Computed values

At the r2SCAN+rVV10 level, I4/mcm KN3(001) on C2/c Li3TaO4(001) shows a work of interfacial separation of 0.478 J/m^2, a shortest interatomic distance across the interface of 2.35 Å and a dipole-induced potential shift at the interface of -0.634 eV.